Computed values

| Crystal | System | Functional | Surface energy [J/m²] |
|---|---|---|---|
| D019 Zr3Al(0001) surface | slab thickness = 7.5 Å | PET-OMAD-S (machine-learned potential) | 1.67 |